Calculated properties

B2GP-PLYP-D3(BJ)//ωB97X-D3(BJ) run on gas-phase ion-pair formation e⁻ + AlCl2(Me-amd) → AlCl2⁻ + Me-amd⁺ (rearranged) + e⁻, Me-amd: N,N'-dimethylacetamidinato (remark: not checked against measurements) finished: thermochemical threshold energy at 0 K = 11.29 eV
r²SCAN-D4/SMD//B3LYP-D4 run on the aqueous reaction H3PO4 + InCl2(PH2)(H2O) → P(O)(OH)2(OInCl2(H2O)) + PH3, undissociated molecules at 1 mol/L in pure water, no explicit solvent (remark: checked against only a few measurements) finished: Gibbs energy of reaction at 25 °C = -6.6 kJ/mol
r²SCAN+rVV10 run on Si(100)-(2×1), with one H on each dimer atom, reaction Si-H* + HfCp(OMe)3 → Si-Hf(C5H5)(OMe)2* + MeOH (HfCp(OMe)3 = (cyclopentadienyl)trimethoxohafnium), 1.18 nm² cell (remark: this method missed its lab check on barriers) finished: activation barrier (from the adsorbed state) = 1.14 eV, transition-state energy (relative to the separated reactants) = 0.59 eV
one-shot HSE06 on r²SCAN+rVV10 orbitals and geometries run on substrate-free Hf0.5Zr0.5O2 film 6 cation layers thick, cut parallel to the (001) plane of the tetragonal P42/nmc crystal, indices based on a 3.6 × 3.6 × 5.2 Å unit cell, layered Hf/Zr ordering, 2 adsorbed H2O per face, 26 Å² surface cell (remark: the same calculation in r2SCAN+rVV10 missed its lab check; it may have no barrier to the lower form; only metastable) finished: surface energy (mean of both faces, relative to the crystal and free H2O at 0 K) = -0.06 J/m2, energy change from the bare film (per H2O taken up, negative if favorable) = -1.088 eV
ωB97M-V/SMD//B3LYP-D4 with 12 explicit outer waters run on [Bi(HO2)(OH)(H2O)3]⁺(aq), roughly square pyramidal, singlet, ligand bound by 1 O, protonated at O; ligand, in any protonation state: peroxide finished: total intrinsic atomic orbital charge on the outer waters = 0.24 e
rev-vdW-DF2 run on atomic Si adsorbed on Co/Si-terminated CoSi(100) precovered with 14.1 Si per nm², 1.56 nm² surface supercell (remark: this method missed its lab check on clean surfaces; an adsorbed state may be short-lived; the clean surface's cell may differ in width) finished: change in adsorption energy from the clean surface (positive if weaker) = 0.30 eV
r²SCAN + transition-state theory run on interstitial hydrogen in amorphous indium gallium zinc oxide (In:Ga:Zn = 1:4:1), structure 4, 174 atoms per cell (remark: a learned potential made the glass; the activation energy is too high, to judge by measurements) finished: log10 of the defect's diffusivity in cm²/s (charge +1, at 100 °C) = -22.0, log10 of the defect's diffusivity in cm²/s (charge +1, at 200 °C) = -17.6, log10 of the defect's diffusivity in cm²/s (charge +1, at 300 °C) = -14.8, log10 of the defect's diffusivity in cm²/s (charge +1, at 400 °C) = -12.9
ωB97M-V//ωB97X-D3(BJ) run on gaseous Si2H6, name: disilane (remark: the ion is at best metastable) finished: Si 3p share of the extra electron's orbital in the relaxed anion = 52 %, H 1s share of the extra electron's orbital in the relaxed anion = 21 %, Si 3s share of the extra electron's orbital in the relaxed anion = 21 %, share of the extra electron's orbital in the relaxed anion that lies outside the free atoms' occupied shells = 5 %, root-mean-square radius of the extra electron's orbital in the relaxed anion = 2.5 Å
HSE06 on r²SCAN+rVV10 geometries run on polar orthorhombic (Pca21) HfO2 with Si on 6.25% of the cation sites, clamped to the polar phase's (001) plane at -2% biaxial strain, in its own lowest orientation, one quasi-random Hf30Si2O64 cell (remark: not checked against measurements) finished: energy relative to the polar Pca21 film = 0.0 meV per formula unit
HSE06 on r²SCAN geometries run on amorphous 1:1:2 indium-gallium-zinc oxide, Ga atom (bonded to 4 O; 3.72 Å from the defect) at an O vacancy (charge 0; the missing O was bonded to 1 In, 1 Ga and 2 Zn; nearest metals Zn at 1.6 Å, Zn at 1.7 Å, In at 2.1 Å, Ga at 2.9 Å and Ga at 3.7 Å) (remark: such values missed their lab check; a learned potential made the glass; includes a lasting rearrangement of the glass) finished: quadrupole coupling C_Q of ⁷¹Ga = -22.5 MHz
r²SCAN+rVV10 on rescaled rev-vdW-DF2 geometries run on one Cu atom replacing one Si atom 4.4 Å under the Si-terminated (112) face of WSi2 in its tetragonal form (remark: the same calculation in rev-vdW-DF2 missed its lab check on pure metals) finished: substitution energy (Cu taken from solid Cu, Si returned to solid Si) = 1.61 eV
r2SCAN meta-GGA run on wurtzite GaN, Mo in an interstitial position (Mo_i), spin state with total moment 0 μB for defect charge +4 and 1 μB for defect charge +3, metastable form of the defect at charge +3 (remark: a lower electronic state was found; such values missed their lab check) finished: relaxation energy (charge +4, from the geometry of charge +3) = 0.89 eV, Huang Rhys factor (charge +4, from the geometry of charge +3) = 30, effective phonon energy (charge +4, along the +4/+3 configuration coordinate) = 26 meV, relaxation energy (charge +3, from the geometry of charge +4) = 0.90 eV, Huang Rhys factor (charge +3, from the geometry of charge +4) = 33, effective phonon energy (charge +3, along the +4/+3 configuration coordinate) = 24 meV
RPBE at r²SCAN's lattice run on monoclinic HfO2 [P2_1/c, No. 14], H in an interstitial position (H_i), charge -1, C1 symmetry, local vibrational mode: the 2nd highest of 3 finished: harmonic wavenumber = 1374 cm-1
r²SCAN+rVV10//rev-vdW-DF2 run on Rh(211) surface reaction H* + AlF* → HF* + Al* (remark: this method puts whole depositions too far uphill; the slab's lower magnetic state isn't used) finished: reaction energy (each species adsorbed separately) = 2.04 eV
HSE06 on r²SCAN geometries run on amorphous 5:1:6 indium-gallium-zinc oxide, O atom (neighbours Zn at 2.05 Å (which has 4 O), In at 2.30 Å (5 O), In at 2.33 Å (5 O); H at 0.972 Å; 0.97 Å from the defect) at an O vacancy holding two H (charge +1; as one H on metal and a hydroxyl; the missing O was bonded to 2 In and 1 Ga; nearest metals Ga at 1.9 Å, In at 2.4 Å, In at 2.5 Å, Zn at 3.2 Å and Zn at 3.7 Å) (remark: a learned potential made the glass; this form is never the stable one in HSE06) finished: net s spin on the atom (in its PAW sphere) = 0.004 electrons, net p spin on the atom (in its PAW sphere) = 0.035 electrons
transition-state theory on rev-vdW-DF2//r²SCAN+rVV10 run on clean (100) surface of TiN, reaction [C6H6N]* + RuCp2 → C5H5* + [C6H6N]Ru(C5H5) (RuCp2 = bis(cyclopentadienyl)ruthenium) at a full inhibitor layer of aniline (bound by aniline → C6H6N* + ½ H2; 4.5 per nm²), less one molecule per cell,, 1.78 nm² periodic slab, gas held at 10 Pa (remark: not checked against measurements; from a constrained structure, not a true saddle; with estimated vibrations) finished: log10 of the rate constant of the reaction from the adsorbed state in s⁻¹ (250 °C) = -34.7